Computed values

monoclinic Na2CeYTe4 (space group P2/m) / r2SCAN+rVV10 shifted to the HSE06 gap / static refractive index n(0): 2.46 / ion-clamped dielectric constant: 6.06 / optical constant n at 589 nm: 2.66 / long-wavelength birefringence: 0.136 / birefringence at 589 nm: 0.204 / direct absorption onset at α = 1 μm⁻¹: 2.99 eV
RbNa2B6O10Cl (space group P212121) / r2SCAN shifted to the HSE06 gap / static refractive index n(0): 1.54 / ion-clamped dielectric constant: 2.36 / optical constant n at 589 nm: 1.55 / long-wavelength birefringence: 0.015 / birefringence at 589 nm: 0.015 / reciprocal dispersive power: 72